DFT results

Q: What does PBE+D3 give for Al$_{4}$Te$_{2}$SeS (P3m1, no. 156)?
A: The electron band mass is 0.59 m_0.

Task: estimate the DFT (PBEsol) result for BaSrZr2O6 (Fm-3m).
Answer: electron band mass 0.48 m_0